DFT results

Calculations on Cs1 Ga1 Te2 [C2/c] with HSE06 yield a theoretical Eg^dir of 2.38 eV. Calculations on Gd2 O1 S2 [Pnma] with r²SCAN yield a total magnetic moment per atom of 0.00 μB per atom. Calculations on H_i in Mg1 S4 Sc2 [Fd-3m] with r²SCAN+rVV10, against HSE06's band edges yield a deepest defect transition level, from the nearer of the VBM and CBM of 0.52 eV, a donor level below the CBM of 0.52 eV and an energy of the defect's acceptor level (E_VBM = 0) of 2.10 eV. With r²SCAN, we obtain for Ba2 Hf3 O8 [C2/m] a theoretical electronic band gap of 4.68 eV. Calculations on Ca1 F6 Mn2 [P42/mnm] with r²SCAN+U yield a volumetric mass density of 3.47 g/cm^3 and a ΔE vs. competing phases of 32 meV/atom. With r²SCAN, we obtain for C24 Mg16 Ni1 [C2] (non-spin-polarized) a formation energy from the elements of 0.18 eV per atom. With r²SCAN, we obtain for CaPtZn [Cmcm] a volumetric mass density of 8.41 g/cm^3, a ΔE vs. competing phases of 52 meV/atom, a cohesive energy Ec of 3.89 eV per atom and a DOS at EF of 0.37 per eV per atom. Calculations on the (100) surface of BiCuOTe [P4/nmm] with r²SCAN (remark: on (100), O next to Bi, H to O) yield a r²SCAN barrier height ΔE‡ for dissociating adsorbed H2O of 0.38 eV, an energy of the H2O dissociation transition state with the r2SCAN functional of -0.151 eV and a final-state energy for H2O dissociation onto adjacent sites (r2SCAN) of -0.29 eV. With HSE06 with spin-orbit coupling where it matters, averaged at 300 K, over all directions, we obtain for Be1 P2 [C2/c] a ⟨mh*⟩ (HSE06) of 0.42 m_0. With LDA, we obtain for Ba3 O1 [Cmme] a volumetric mass density of 3.74 g/cm^3, a ΔE vs. competing phases of 80 meV/atom and a DOS at EF of 1.26 per eV per atom. Calculations on Nb2 O8 Zn1 Zr1 [C2/c] with HSEsol yield a total magnetic moment per atom of 0.00 μB per atom. With the study of a defect (r²SCAN, against HSE06's band edges), we obtain for Na_i in Al7 B1 N8 [Cm] a mid-gap defect formation energy in the most favourable chemical-potential limit of 3.66 eV and an interstitial formation energy at mid-gap (elemental reference) of 3.66 eV. Calculations on Co3 Mn2 Si1 [P-3m1] with r²SCAN yield a bulk modulus of 226 GPa. With HSE06, we obtain for Sb2 Zn1 [P43212] a volume of 31.5 Å^3/atom. With r²SCAN+rVV10, we obtain for Ga3 N4 Sc1 [Cm] a volume of 12.1 Å^3/atom. Calculations on C2 O6 Ti1 [P21/c] with r²SCAN yield an ε_STH − ε_VBM of 2.13 eV, a hole self-trapping energy of 0.83 eV and a STH level depth on oxygen of 2.13 eV. Calculations on O8 Si1 Zr3 [I-42m] with HSE06 yield a volume of 10.6 Å^3/atom. With r²SCANh, we obtain for Ba8HgNi7F32 [P1] a band gap calculated with the r2SCANh hybrid functional of 4.27 eV. Calculations on In1 Te3 Y1 [R3m] with HSE06 yield a theoretical Eg^dir of 1.03 eV and a bandgap calculated with spin–orbit coupling (SOC) of 0.72 eV. With r²SCAN+U, we obtain for perovskite CaMoO3 (remark: without LO-TO splitting) a highest Γ-point phonon frequency of 744 cm⁻¹. Calculations on As2 Ba2 Cr3 O2 [I4/mmm] with r²SCAN+rVV10 yield a shear modulus of 47 GPa and a Young's modulus of 117 GPa. With r²SCAN, we obtain for Ge3 La3 Ru1 [C2/m] a bulk modulus of 69 GPa. Calculations on the (100) facet of Ni2 O4 Si1 [Fd-3m] with r²SCAN+U (remark: may be polar) yield a surface energy γ of 2.41 J/m^2. Calculations on Ge1 Hf2 Si3 [C2221] with r²SCAN yield a total magnetic moment per atom of 0.00 μB per atom.